Calculated properties

Compound, Space group, Case, Method, Remark, Result
WS2, -, "2D slab, +3% biaxial strain in its plane", GFN1-xTB (tight binding), -, strain energy 19.49 meV per atom; average in-plane stress (tensile positive) 3.109 N/m
ordered CdSe0.75S0.25, "Pm-3m, No. 221", +1% biaxial strain in the (001) plane, DFT-LDA, -, strain energy 1.986 meV per atom; mean biaxial stress (tension positive) 1.454 GPa
CoPtNi, P3m1, +1.5% uniaxial strain along [11-20], EAM (force field), -, strain energy 1.273 meV per atom; uniaxial stress σ (positive in tension) 2.196 GPa
MnFeAlSb, "P21, No. 4", "+3% uniaxial strain along [001], other dimensions held", SevenNet-0 (machine-learned potential), -, strain energy 5.399 meV per atom; uniaxial stress σ (positive in tension) 3.976 GPa
orthorhombic InS, Pnnm, +3% shear strain between [100] and [001], DFT (PBEsol), -, strain energy 1.328 meV per atom; shear stress 0.628 GPa
In4GaAlN6, Cm, +1% uniaxial strain along [001], DFT (PBE), doubtful: it includes the strain energy of another functional's geometry, strain energy -0.829 meV per atom
PbRe2O6, "R-3m, No. 166", +1.2% uniaxial strain along [0001], DFT (PBE), doubtful, strain energy 2.353 meV per atom
Al2ZrO5, "Cmcm, No. 63", +2% biaxial strain in the (001) plane, PET-OMat-S (machine-learned potential), -, strain energy 7.822 meV per atom; mean biaxial stress (tension positive) 5.358 GPa
Al3P2As, P3m1, "+1% uniaxial strain along [0001], other dimensions held", DFT (PBE), -, strain energy 1.012 meV per atom; uniaxial stress σ (positive in tension) 1.508 GPa
Ni7Au, "P4/mmm, No. 123", -4.5% biaxial strain in the (001) plane, SevenNet-l3i5 (machine-learned potential), -, strain energy 32.61 meV per atom; mean biaxial stress (tension positive) -11.05 GPa
Sr2ScTaO6, "P4/mmm, No. 123", +5.4% shear strain between [110] and [001], DFT (PBE), -, strain energy 8.356 meV per atom; shear stress 3.728 GPa
InScNP, P3m1, +0.75% biaxial strain in the (0001) plane, PET-OMAD-S (machine-learned potential), -, strain energy 1.092 meV per atom; mean biaxial stress (tension positive) 1.237 GPa
Ba2ZrTiO6, "Pmm2, No. 25", "+3% biaxial strain in the (001) plane, other dimensions held", DFT (PBE), -, strain energy 25.57 meV per atom; mean biaxial stress (tension positive) 9.130 GPa
MoReS4, -, "sheet, +3% biaxial strain in its plane", MACE-MPA-0 (machine-learned potential), -, strain energy 32.35 meV per atom; average in-plane stress (tensile positive) 5.354 N/m
Ru2Ir5Co5, "P3m1, No. 156", "+3% biaxial strain in the (10-10) plane, other dimensions held", PET-OMat-S (machine-learned potential), -, strain energy 38.22 meV per atom; mean biaxial stress (tension positive) 14.53 GPa
Ca2TiSiO6, P4/mmm, -1.5% uniaxial strain along [001], MACE-MPA-0 (machine-learned potential), -, strain energy 2.009 meV per atom; uniaxial stress σ (positive in tension) -4.159 GPa
ThGeO4, I41/a, -1.5% biaxial strain in the (001) plane, PET-OMat-S (machine-learned potential), -, strain energy 5.536 meV per atom; mean biaxial stress (tension positive) -4.587 GPa
MoN, "P63/mmc, No. 194", "+1.6% biaxial strain in the (0001) plane, other dimensions held", PET-OMAD-S (machine-learned potential), -, strain energy 11.23 meV per atom; mean biaxial stress (tension positive) 11.07 GPa
HfPtSe4, "P2/m, No. 10", +2% biaxial strain in the (100) plane, PBE+D3(BJ), -, strain energy 6.229 meV per atom; mean biaxial stress (tension positive) 2.181 GPa
PbSiGe2, "P-4m2, No. 115", -2% uniaxial strain along [110], SevenNet-0 (machine-learned potential), doubtful: it relaxed to a cell whose proportions differ from the given one's by over 8%, strain energy 0.737 meV per atom; uniaxial stress σ (positive in tension) -0.428 GPa
ordered Ge0.125Si0.875, "P-43m, No. 215", "-3.6% biaxial strain in the (001) plane, other dimensions held", PET-MAD-S 1.6 (machine-learned potential), -, strain energy 35.25 meV per atom; mean biaxial stress (tension positive) -8.364 GPa
ZrTi5N6, "C2/m, No. 12", +1% uniaxial strain along [100], GFN1-xTB (tight binding), -, strain energy 0.983 meV per atom; uniaxial stress σ (positive in tension) 2.805 GPa
LiOH, "R3m, No. 160", -1.5% uniaxial strain along [0001], SevenNet-l3i5 (machine-learned potential), -, strain energy 0.478 meV per atom; uniaxial stress σ (positive in tension) -1.252 GPa
zinc-blende Sn0.5Ge0.5, -, +0.75% shear strain between [110] and [001], MACE-MPA-0 (machine-learned potential), -, strain energy 0.122 meV per atom; shear stress 0.182 GPa
half-Heusler TiPtGe, F-43m, +1% biaxial strain in the (111) plane, DFT (PBE), -, strain energy 3.113 meV per atom; mean biaxial stress (tension positive) 2.733 GPa
MnFe2Ni9, "Cmmm, No. 65", +3% biaxial strain in the (100) plane, PET-OMat-S (machine-learned potential), -, strain energy 22.05 meV per atom; mean biaxial stress (tension positive) 10.16 GPa
ScInNb2S4Se4, -, "2D slab, +1% biaxial strain in its plane", PET-MAD-S 1.6 (machine-learned potential), -, strain energy 1.410 meV per atom; average in-plane stress (tensile positive) 0.570 N/m
ferroelectric LiNbO3, -, "-1.5% biaxial strain in the (10-10) plane, other dimensions held", DFT-LDA, -, strain energy 4.777 meV per atom; mean biaxial stress (tension positive) -5.149 GPa
C, -, "2D slab, -1% biaxial strain in its plane", r2SCAN meta-GGA, -, strain energy 7.213 meV per atom; average in-plane stress (tensile positive) -4.529 N/m
RbCl, Pm-3m, +3.6% uniaxial strain along [110], SevenNet-l3i5 (machine-learned potential), -, strain energy 1.983 meV per atom; uniaxial stress σ (positive in tension) 0.530 GPa
ordered W0.5Mo0.5O3, "P21/m, No. 11", -3% uniaxial strain along [001], MACE-MPA-0 (machine-learned potential), -, strain energy 6.186 meV per atom; uniaxial stress σ (positive in tension) -4.463 GPa
TiCoNiSi3, R3m, "+2% biaxial strain in the (0001) plane, other dimensions held", PET-OMat-S (machine-learned potential), -, strain energy 11.55 meV per atom; mean biaxial stress (tension positive) 6.298 GPa